Q: What does vdW-DF2 give for Cu₂GeO₃ in Cc, no. 9 (remark: doubtful: it includes the strain energy of another functional's geometry)?
A: The formation energy is -1.05 eV atom⁻¹.

Q: What does PBEsol give for the (10-11) facet of YAlSi₂ in P-3m1, no. 164 (t_film = 16.9 Å)?
A: The work function is 4.24 eV.

Task: estimate the PET-OMAD-S (machine-learned potential) result for Sc₃AsS₂ in C2/m, no. 12.
Answer: average volume per atom 18.0 A^3/atom

Task: estimate the LDA result for PdNiZn₅ in P4/mmm, no. 123.
Answer: average DOS within approximately ±0.4 eV of the Fermi level 0.353 states/eV per atom